At the rev-vdW-DF2 level, the decomposition of Al(C$_2$H$_5$)$_3$* to Al(C$_2$H$_5$)$_2$* + C$_2$H$_5$* on Al-terminated Al$_3$Ta(110) with an overlayer of 17.2 Al atoms nm⁻² (1.4 nm² cell) (remark: the surface itself rearranges) shows a Al-C distance in the transition state (breaking bond) of 3.12 Å, a magnitude of the transition state's imaginary frequency (rigid slab) of 35 cm-1 and a zero-point correction to the forward barrier of 0.00 eV.

According to rev-vdW-DF2, the reaction AlH(CH3)2* → AlH(CH3)* + CH3* on Al-terminated RuAl(100) precovered with 2.5 acac per nm² (1.61 nm² cell, acac: acetylacetonate) (remark: the layer rearranges into a higher form than its reference, and a lower one may exist) has a Al-C distance in the transition state (breaking bond) of 3.63 Å, a magnitude of the transition state's imaginary frequency (rigid slab) of 183 cm-1, a net Bader charge on the adsorbate in the transition state of -0.59 e and a zero-point correction to the forward barrier of -0.03 eV.

At the rev-vdW-DF2 level, the decomposition of *Al(CH$_3$)$_3$ to *Al(CH$_3$)$_2$ and *CH$_3$ on (CH$_3$)$_3$CN-modified Mo(110) ((CH$_3$)$_3$CN coverage 2.9 nm⁻²) (1.75 nm² cell) shows a Al-C distance in the transition state (breaking bond) of 2.25 Å, a magnitude of the transition state's imaginary frequency (rigid slab) of 148 cm-1, a net Bader charge on the adsorbate in the transition state of -0.27 e and a zero-point correction to the forward barrier of -0.03 eV.

At the rev-vdW-DF2 level, the reaction Al(CH3)2Cl2* + Cu* → Al(CH3)Cl2* + Cu(CH3)* on Al/Cu-terminated η2-CuAl(001) (axes b < c < a) (remark: the saddle is only one stage's, and another may be higher; DFT didn't follow the whole path) shows a Al-C distance in the transition state (breaking bond) of 2.26 Å, a C-Cu distance in the transition state (forming bond) of 2.03 Å, a magnitude of the transition state's imaginary frequency (rigid slab) of 48 cm-1, a net Bader charge on the adsorbate in the transition state of -1.37 e and a zero-point correction to the forward barrier of -0.01 eV.

According to rev-vdW-DF2, the reaction Al(CH3)* → Al* + CH3* on Al/Rh-terminated RhAl(110) precovered with 4.0 Cl per nm² (1.01 nm² cell) (remark: the barrier may be too high, as the path starts above the reactants' lowest state) has a Al-C distance in the transition state (breaking bond) of 2.85 Å, a magnitude of the transition state's imaginary frequency (rigid slab) of 70 cm-1, a net Bader charge on the adsorbate in the transition state of 0.44 e and a zero-point correction to the forward barrier of -0.03 eV.

At the rev-vdW-DF2 level, AlH(CH$_3$)$_2$* ⟶ AlH(CH$_3$)* + CH$_3$* on Al/Co-terminated CoAl(110) with a CO areal density of 6.6 per nm² (0.91 nm² cell) (remark: the layer rearranges into a higher form than its reference, and a lower one may exist) shows a Al-C distance in the transition state (breaking bond) of 2.85 Å, a magnitude of the transition state's imaginary frequency (rigid slab) of 38 cm-1, a net Bader charge on the adsorbate in the transition state of 0.07 e and a zero-point correction to the forward barrier of -0.01 eV.

At the rev-vdW-DF2 level, the dissociation of adsorbed Al(CH$_3$)$_3$ into adsorbed Al(CH$_3$)$_2$ and CH$_3$ on the Al/Sc-terminated Al$_3$Sc(111) surface bearing 2.5 acetylacetonate (acac) per nm² (2.03 nm² cell, acac: acetylacetonate) (remark: the layer rearranges into a higher form than its reference, and a lower one may exist) shows a Al-C distance in the transition state (breaking bond) of 2.53 Å, a magnitude of the transition state's imaginary frequency (rigid slab) of 142 cm-1, a net Bader charge on the adsorbate in the transition state of -1.01 e and a zero-point correction to the forward barrier of -0.02 eV.